Sc4Ir3 (R-3m), (0001) surface, 21.9 Å film | r2SCAN+SOC | E_vac − EF: 2.88 eV
YBiO2I2, Te substituting for I (next to 1 Bi, 4 I, 4 O and 4 Y) in a sheet, 1 in 8 | DFT (LDA) (remark: doubtful) | E_vac − EF: 6.20 eV
V3Mo2Ru (Cmmm, no. 65) | hybrid DFT (HSE06) | density of states within about 0.4 eV of the Fermi energy: 0.427 states/eV per atom
(10-10) Mg2Pd3Sn surface (P-3m1, no. 164), t_film = 11.7 Å | hybrid DFT (HSE06) (remark: doubtful: it includes the strain energy of another functional's geometry) | γ_surf: 1.14 J/m2
ilmenite NiTiO3 (R-3) | OFR2 (remark: not the ground state) | maximum site-projected spin moment: 1.572 μB [experiment: ordered moment = 2.2 μB (trigonal, for Ni, 4.2 K)]
HfPo (P63/mmc), (11-20) surface, 9.3 Å film | DFT-PBEsol | E_vac − EF: 3.68 eV
LaBiO2Te (I4mm, no. 107) | MACE-MPA-0 (machine-learned potential) | mean atomic volume: 21.6 A^3/atom
(11-20) LuTeH surface (P-6m2, no. 187), t_film = 3.9 Å | r2SCAN+D3(BJ)-ATM+SOC | conduction band minimum below the vacuum level: 4.82 eV
rock-salt scandium monosulfide, boron incorporated on the sulfur sublattice, B doping level: 3.7% | OFR2 | density of states within about 0.4 eV of the Fermi energy: 0.495 states/eV per atom
MgZrPdZn (F-43m, no. 216) | DFT-PBEsol | density of states within about 0.4 eV of the Fermi energy: 0.498 states/eV per atom
AuInBi (C2/m) | DFT (r2SCAN) | lattice parameter a: 7.939 Å | lattice constant b: 4.584 Å | cell length c: 9.123 Å
(001) WIr8 surface (I4/mmm, no. 139), t_film = 3.8 Å | HISS (remark: doubtful: it includes the strain energy of another functional's geometry) | γ_surf: 3.74 J/m2
cadmium oxide (Fm-3m, no. 225) | TM | density of states within about 0.4 eV of the Fermi energy: 0.289 states/eV per atom
Ba4Zr3O10 (I4/mmm, no. 139), phosphorus incorporated on the oxygen sublattice (site 3 of 4), 1 of 20 replaced | MS0 (remark: doubtful: it includes the strain energy of another functional's geometry) | ΔE_sub: 5.97 eV
HfZrO4 (I41/amd) | hybrid DFT (HSE06) | calculated Eg (direct): 5.191 eV
ZrTiCu, (110)-oriented slab, t ≈ 9 Å, outermost Cu atoms replaced with Ag | hybrid DFT (HSE06) | calculated electronic band gap: 0.00 eV
LaPrRh6B4 (P6/mmm, no. 191) | DFT-PBEsol | mean atomic volume: 13.2 A^3/atom
Mg5La6Ag (Cmmm), neutral Ag-on-La antisite (14-fold site), 36-atom cell | r2SCAN+SOC | density of states within about 0.4 eV of the Fermi energy: 0.995 states/eV per atom
alpha-arsenic telluride, rhenium incorporated on the tellurium sublattice (site 1 of 3), 1 of 18 replaced | SCAN (remark: doubtful: it includes the strain energy of another functional's geometry) | ΔE_sub: 2.62 eV
Rb8Pt2AsP3 (Cm, no. 8) | MACE-MPA-0 (machine-learned potential) | E_f: -0.37 eV/atom
(110) MnP-type iridium monosilicide surface, t_film = 8.4 Å | DFT-PBEsol | γ_surf: 2.34 J/m2
Ba3HfTi2O9 (P-3m1, no. 164) | DFT (LDA) | calculated widest gap in the density of states around EF: 2.084 eV | calculated ε(lowest unoccupied) − ε(highest occupied): 2.084 eV
Sc3AuO (I4/mcm, no. 140), neutral oxygen vacancy, pure-element reservoirs, 30-atom supercell | DFT (r2SCAN) | E_f: 7.09 eV
LaPtGe3 (P2/m), (100) surface, 17.0 Å film | DFT (r2SCAN) | γ_surf: 1.06 J/m2
Hf2Zr4CN5 (Pmmm, no. 47), sulfur incorporated on the nitrogen sublattice (site 1 of 3), 1 of 20 replaced | DFT-PBEsol | ΔE_sub: 2.36 eV
(010) CoPTe surface (P2_1/c, no. 14), t_film = 5.8 Å | hybrid DFT (HSE06) | conduction band minimum below the vacuum level: 4.44 eV
Ti3Te (Pm-3m), (111) surface, 7.1 Å film | DFT (LDA) | calculated electronic band gap: 0.00 eV
In8Te2Se3S3 (Pm), Ge substituting for In (site 3 of 8), 1 in 16 | r2SCAN+D3(BJ) | lattice parameter a: 6.965 Å | lattice constant b: 4.048 Å | cell length c: 17.12 Å | mean dopant-site bond length (CN = 4): 2.620 Å | atomic volume change ΔΩ/Ω0: -0.311 %
Au5Sb3 (Pmm2, no. 25), neutral antimony vacancy (site 1 of 3), periodic cell with 32 atoms | DFT-PBEsol | density of states within about 0.4 eV of the Fermi energy: 0.404 states/eV per atom
Cr3CoTe8 (C2/m, no. 12), 2D sheet, 1-layer slab | PBEsol+DMFT | calculated electronic band gap: 0.00 eV
BaAg6In6 (C2/m, no. 12), neutral indium vacancy (site 2 of 3), pure-element reservoirs, 26-atom supercell | DFT (LDA) (remark: doubtful: it includes the strain energy of another functional's geometry) | E_f: 1.64 eV
Sr2Au3Ag (Cm, no. 8) | r2SCAN+SOC | density of states within about 0.2 eV of the Fermi energy: 0.304 states/eV per atom